DFT results

amorphous In-Ga-Zn-O (In:Ga:Zn = 1:1:4), O atom (of a hydroxyl; neighbours Zn at 2.05 Å (which has 4 O), Zn at 2.05 Å (4 O), Zn at 2.15 Å (4 O); H at 0.987 Å; 0.99 Å from the defect) at interstitial H (charge +1; as a hydroxyl; nearest metals Zn at 2.5 Å, Zn at 2.5 Å, Zn at 2.6 Å, Zn at 2.7 Å and Ga at 3.2 Å) / HSE06 ΔSCF on r²SCAN geometries (remark: a learned potential made the glass; without the cell's charged background, about 0.2 eV higher per unit of positive charge) / core-level O 1s binding-energy shift (relative to its element's mean in the defect-free film) 1.69 eV